Simulation summary

Compound	Case	Method	Remark	ΔEFS of an interstitial solute, bulk MoSi2 site to MoSi2 fracture surface (negative if bound) [eV]
interstitial F at the coincidence interface of tetragonal MoSi2(110) with O-terminated α-quartz SiO2(0001)	one solute atom per 1.59 nm², matched at 9:7 surface cells, rotated by 19°, SiO2 strained by 4.4% and 4%	r²SCAN	not checked against measurements; an idealized interface, with no sites tried inside the SiO2; the partner has distorted; on the faces it's nearly two separate defects; the conductor would break within itself first; the fracture surfaces are metastable; the bare oxygen-rich face may have a lower form	-6.72